Computed values

According to DFT (PBEsol), ScAuAl in P-62c (r2SCAN-optimized geometry) has an a-axis ρ₀λ figure of merit in the constant-mean-free-path approximation of 42.7 ×10⁻¹⁶ Ω m², a resistivity–mean free path product for transport along c, constant-λ approximation of 15.0 ×10⁻¹⁶ Ω m² and a resistivity-mean free path product ρλ in the constant-λ approximation (from the orientationally averaged conductivity) of 26.4 ×10⁻¹⁶ Ω m².
According to DFT (PBEsol), Mo2IrB2 in Pnnm (at the r2SCAN equilibrium geometry, lattice constants ordered c < a < b) has an a-axis ρ₀λ figure of merit in the constant-mean-free-path approximation of 18.7 ×10⁻¹⁶ Ω m², a (ρ₀λ)_b, constant mean free path of 11.1 ×10⁻¹⁶ Ω m², a resistivity–mean free path product for transport along c, constant-λ approximation of 17.1 ×10⁻¹⁶ Ω m² and a resistivity-mean free path product ρλ in the constant-λ approximation (from the orientationally averaged conductivity) of 14.8 ×10⁻¹⁶ Ω m².
At the DFT (PBEsol) level, Ta3Sb in Pm-3n (r2SCAN structure) shows a ρ₀λ product (constant mean free path approximation) of 30.3 ×10⁻¹⁶ Ω m².
According to LAK, K3Hg11 in Immm (r2SCAN structure, axes a < b < c) has an a-axis ρ₀λ figure of merit in the constant-mean-free-path approximation of 28.1 ×10⁻¹⁶ Ω m², a (ρ₀λ)_b, constant mean free path of 33.1 ×10⁻¹⁶ Ω m², a resistivity–mean free path product for transport along c, constant-λ approximation of 30.5 ×10⁻¹⁶ Ω m² and a resistivity-mean free path product ρλ in the constant-λ approximation (from the orientationally averaged conductivity) of 30.4 ×10⁻¹⁶ Ω m².
According to LAK, hcp Ca (remark: not checked against measurements) has an a-axis ρ₀λ figure of merit in the constant-mean-free-path approximation of 16.7 ×10⁻¹⁶ Ω m², a resistivity–mean free path product for transport along c, constant-λ approximation of 14.1 ×10⁻¹⁶ Ω m² and a ρλ averaged over directions at constant λ of 15.7 ×10⁻¹⁶ Ω m².
According to DFT (PBEsol), PdTl2 in I4/mcm (r2SCAN-optimized geometry) has an a-axis ρ₀λ figure of merit in the constant-mean-free-path approximation of 14.0 ×10⁻¹⁶ Ω m², a resistivity–mean free path product for transport along c, constant-λ approximation of 18.6 ×10⁻¹⁶ Ω m² and a resistivity-mean free path product ρλ in the constant-λ approximation (from the orientationally averaged conductivity) of 15.2 ×10⁻¹⁶ Ω m².
According to r2SCAN+SOC, Heusler Au2ScAl (remark: not checked against measurements; the phonons aren't converged; the lattice has imaginary phonons at 295 K in one or more functionals) has a ρ₀λ product (constant mean free path approximation) of 10.8 ×10⁻¹⁶ Ω m².
According to DFT (PBEsol), Li2AgIn in F-43m (remark: not checked against measurements) has a ρ₀λ product (constant mean free path approximation) of 9.59 ×10⁻¹⁶ Ω m².
According to r2SCAN+SOC, LaIrIn5 in P4/mmm (r2SCAN structure) has an a-axis ρ₀λ figure of merit in the constant-mean-free-path approximation of 16.6 ×10⁻¹⁶ Ω m², a resistivity–mean free path product for transport along c, constant-λ approximation of 26.5 ×10⁻¹⁶ Ω m² and a resistivity-mean free path product ρλ in the constant-λ approximation (from the orientationally averaged conductivity) of 19.0 ×10⁻¹⁶ Ω m².
According to hybrid DFT (HSE06), ZrW2 in Fd-3m (r2SCAN structure) has a ρ₀λ product (constant mean free path approximation) of 17.7 ×10⁻¹⁶ Ω m².
At the DFT (r2SCAN) level, L12 Pt3Ag in Pm-3m (r2SCAN-optimized geometry) shows a ρ₀λ product (constant mean free path approximation) of 6.98 ×10⁻¹⁶ Ω m².
According to DFT (PBEsol), PtHg4 in Im-3m (r2SCAN structure) has a ρ₀λ product (constant mean free path approximation) of 32.5 ×10⁻¹⁶ Ω m².
At the LAK level, YRe4Si2 in P42/mnm (r2SCAN-optimized geometry) shows an a-axis ρ₀λ figure of merit in the constant-mean-free-path approximation of 23.1 ×10⁻¹⁶ Ω m², a resistivity–mean free path product for transport along c, constant-λ approximation of 11.0 ×10⁻¹⁶ Ω m² and a resistivity-mean free path product ρλ in the constant-λ approximation (from the orientationally averaged conductivity) of 16.9 ×10⁻¹⁶ Ω m².
According to LAK, YB6 in Pm-3m (r2SCAN-optimized geometry) has a ρ₀λ product (constant mean free path approximation) of 15.6 ×10⁻¹⁶ Ω m².
According to LAK, CaMgPd in Pnma (r2SCAN-relaxed structure, b < a < c) has an a-axis ρ₀λ figure of merit in the constant-mean-free-path approximation of 16.1 ×10⁻¹⁶ Ω m², a (ρ₀λ)_b, constant mean free path of 14.2 ×10⁻¹⁶ Ω m², a resistivity–mean free path product for transport along c, constant-λ approximation of 18.3 ×10⁻¹⁶ Ω m² and a resistivity-mean free path product ρλ in the constant-λ approximation (from the orientationally averaged conductivity) of 16.0 ×10⁻¹⁶ Ω m².
According to r2SCAN+SOC, ZrOsGe in P-62m (r2SCAN-optimized geometry) has an a-axis ρ₀λ figure of merit in the constant-mean-free-path approximation of 38.5 ×10⁻¹⁶ Ω m², a resistivity–mean free path product for transport along c, constant-λ approximation of 7.40 ×10⁻¹⁶ Ω m² and a resistivity-mean free path product ρλ in the constant-λ approximation (from the orientationally averaged conductivity) of 16.0 ×10⁻¹⁶ Ω m².